TASK gives RbKNaSb [F-43m, No. 216] a conduction-band effective mass of 0.23 m₀.
MGGAC predicts that ordered In0.4Al0.6Sb [I-4m2, No. 119] (remark: doubtful) has a conduction-band effective mass of 0.30 m₀.
DFT-r2SCAN predicts that LuScTa2O8 [P2] has a conduction-band effective mass of 1.80 m₀.
DFT-HSE06 predicts that FrAgSnCl5F [P1, No. 1] has a conduction-band effective mass of 0.77 m₀.
DFT-r2SCAN predicts that Pb4Sn4S2TeSe5 [Pm, No. 6] (remark: doubtful: the gap is so narrow that the bands may be inverted) has a conduction-band effective mass of 0.18 m₀.
r2SCAN+rVV10 gives SrAg2GeS4 [Pmn21] (remark: doubtful: it relaxed to a cell whose proportions differ from the given one's by over 8%) a conduction-band effective mass of 0.22 m₀.
DFT-PBEsol predicts that Y4N2Br3Cl3 [Cm, No. 8] has a conduction-band effective mass of 1.36 m₀.
r2SCAN+D3(BJ) predicts that a sheet of ordered InTe0.5Se0.5 [P-3m1, No. 164] (2L) has a conduction-band effective mass of 0.16 m₀.
DFT (LDA) gives Cu2Al2Se2TeS [P1, No. 1] a conduction-band effective mass of 0.14 m₀.
DFT-PBEsol predicts that CsRbScAgF6 [R3, No. 146] has a conduction-band effective mass of 0.55 m₀.
DFT-r2SCAN predicts that CdHg2S3 [Cc, No. 9] has a conduction-band effective mass of 0.05 m₀.
LAK predicts that a sheet of PbAt2 [R-3m, No. 166] (2L) has a conduction-band effective mass of 0.18 m₀.
DFT-HSE06 gives SrBe2PAs [I4mm] a conduction-band effective mass of 0.36 m₀.
DFT (LDA) gives a sheet of hafnium disulfide [R-3m, No. 166] (1 layer thick) a conduction-band effective mass of 0.38 m₀.
GAM predicts that CuGe2P3 [Cc, No. 9] (remark: doubtful: the gap is so narrow that the bands may be inverted) has a conduction-band effective mass of 0.20 m₀.
N12 predicts that YAlCO [R-3m, No. 166] has a conduction-band effective mass of 0.37 m₀.
PBEsol+D3(BJ) predicts that ordered Sn0.5Si0.5O2 [P63, No. 173] has a conduction-band effective mass of 0.57 m₀.
mBEEF predicts that Hf3TiS5Se3 [Cm, No. 8] has a conduction-band effective mass of 0.76 m₀.
HISS gives MgPb3S3Se [Cm, No. 8] a conduction-band effective mass of 0.25 m₀.
DFT-PBEsol predicts that Zn2InPN4 [Pmn21, No. 31] has a conduction-band effective mass of 0.25 m₀.
DFT-r2SCAN predicts that CsRb3Mg4P4 [I4mm, No. 107] has a conduction-band effective mass of 0.29 m₀.
DFT-PBEsol predicts that SrGa2S4 [I422] has a conduction-band effective mass of 0.40 m₀.
HISS gives La2ZnPtO6 [P21/c, No. 14] (remark: doubtful) a conduction-band effective mass of 1.01 m₀.
DFT (LDA) gives ordered Sb2S1.5Se1.5 [Pmc21, No. 26] a conduction-band effective mass of 0.34 m₀.